First-principles data

formula; system; functional; remark; energy to split into adsorbed clusters of 3 and 2 atoms [eV]
Fe5 cluster adsorbed on monolayer WS2; lowest-energy geometry found, no chemical reaction with the support; rev-vdW-DF2; "the same calculation in r2SCAN+rVV10 missed its lab check; rests on an intact structure that is metastable against reacting with the surface"; 2.57
cluster of 5 Ti atoms on Rh(111); lowest-energy geometry found, no chemical reaction with the support; DFT-PBEsol; "the same calculation in r2SCAN+rVV10 missed its lab check; a larger cell may hold a lower, longer shape; rests on an intact structure that is metastable against reacting with the surface"; -1.03